{"compound": "gas-phase dissociative ionization e⁻ + GaMe(OEt) → Ga(OEt)⁺ + CH3 + 2 e⁻", "method": "B2GP-PLYP-D3(BJ)//ωB97X-D3(BJ)", "remark": "not checked against measurements", "thermochemical reaction threshold ΔE(0 K) [eV]": 9.83}
{"compound": "gas-phase reaction PHCl2 → PCl2 + H", "method": "a collision-limit estimate on CCSD(T)//PBE0-D3(BJ)", "remark": "not checked against measurements", "log10 of an upper bound on the high-pressure rate constant in s⁻¹ at 200 °C": -17.0, "log10 of an upper bound on the high-pressure rate constant in s⁻¹ at 300 °C": -11.1, "log10 of an upper bound on the high-pressure rate constant in s⁻¹ at 400 °C": -7.0}
{"compound": "HfCp(NMe2)3 adsorbed on a free sheet of graphene", "system": "undissociated, 0.77 molecules/nm²", "method": "rev-vdW-DF2//r2SCAN+rVV10", "remark": "not checked against measurements", "ΔE_ads (negative means binding) [eV]": -0.64}
{"compound": "Zr2Cd", "space_group": "I4/mmm, No. 139", "system": "crystal structure from r2SCAN", "method": "r2SCAN+SOC + Boltzmann transport with a constant mean free path", "remark": "not checked against measurements", "relative resistivity change in a transverse magnetic field (orbital effect, averaged over three axes, B times mean free path of 100 T nm) [%]": 1.4, "relative resistivity change in a transverse magnetic field (orbital effect, averaged over three axes, B times mean free path of 1000 T nm) [%]": 55, "ordinary (orbital) longitudinal magnetoresistance averaged over three axes at a field–mean-free-path product of 100 T nm [%]": 0.70, "ordinary (orbital) longitudinal magnetoresistance averaged over three axes at a field–mean-free-path product of 1000 T nm [%]": 17}
{"compound": "silicon dioxide (SiO2)", "system": "primary O recoil, alpha-quartz phase, 2 bonds to Si, simulation cell of 180 atoms at 0 K, initial velocity roughly 3° from [0001] and 68° from head-on to a bonded neighbour, O atom 3.0 Å forward along that line and 1.2 Å off it, one run with recoil energy 14.3 eV", "method": "r2SCAN meta-GGA", "remark": "not checked against measurements", "highest potential energy of any trajectory frame, referenced to the ideal crystal [eV]": 11.96}
{"compound": "ScCu2", "space_group": "I4/mmm", "method": "RPBE + Boltzmann transport with electron-phonon scattering", "remark": "the same calculation in r2SCAN missed its lab check", "electrical resistivity due to phonon scattering at 295 K, current along a [μΩ cm]": 11.9, "c-axis phonon-limited resistivity at 295 K [μΩ cm]": 12.8, "295 K lattice-scattering resistivity ρ_ph (harmonic mean over the three principal axes) [μΩ cm]": 12.2, "phonon-limited electron mean free path at 295 K, calculated as ρλ divided by the phonon-limited resistivity [nm]": 11.6}
{"compound": "pseudomorphic Mo on Zn(0001)", "method": "RPBE", "remark": "the same calculation in r2SCAN+rVV10 missed its lab check on wetting; a layer relaxed to another structure in this method", "differential formation energy per atom of monolayer 2 (reference: unstrained bulk metal) [eV]": 0.38, "differential formation energy per atom of monolayer 3 (reference: unstrained bulk metal) [eV]": 0.49}
{"compound": "Si", "space_group": "Fd-3m", "system": "Frank partial of vacancy type, Burgers vector 1/3⟨111⟩, line along ⟨110⟩, fault plane (111), core structure: 5/7 ring, with every atom fourfold, dipole array with cores 16 Å apart", "method": "HSE06 on r2SCAN geometries", "remark": "not checked against measurements", "E_core + E_el + E_SF per unit length of dislocation [eV/Å]": 1.139}
{"compound": "gas-phase dissociation Si(OEt)⁻ → Si⁻ + OEt", "method": "ωB97M-V//ωB97X-D3(BJ)", "remark": "not checked against measurements; a structure keeps a stray imaginary mode", "0 K dissociation energy [eV]": 3.59}
{"compound": "AlCl3 on the (111) face of fluorinated bixbyite Y2O3 with 9.3 F/nm²", "system": "undissociated, 0.52 molecules/nm²", "method": "r2SCAN+rVV10", "remark": "one of several forms of this termination", "slab deformation energy [eV]": 0.58, "distortion energy of the adsorbate, E_dist,ads [eV]": 0.66, "ΔE_int of the deformed adsorbate and slab [eV]": -4.53, "dispersion component of the adsorption energy from the nonlocal correlation functional [eV]": -0.36, "change in zero-point energy upon adsorption [eV]": 0.04, "ω_max of the adsorbate (harmonic) [1/cm]": 762}
{"compound": "beta-LiPb", "method": "RPBE", "remark": "not checked against measurements; the lattice has imaginary phonons at 295 K in one or more functionals", "total Fermi surface area, summed over both spins [Å⁻²]": 34.2, "⟨v_F⟩ [×10⁵ m/s]": 14.0, "density of states at the Fermi level [states/(eV atom)]": 0.369}
{"compound": "In-Ga-Zn oxide (amorphous, 1:3:6 metal atomic ratio)", "system": "Zn atom (bonded to 4 O at 1.89 to 2.21 Å), pristine, quenched model 3", "method": "LAK on r2SCAN geometries", "remark": "such values missed their lab check; a learned potential made the glass", "⁶⁷Zn C_Q [MHz]": 33.7}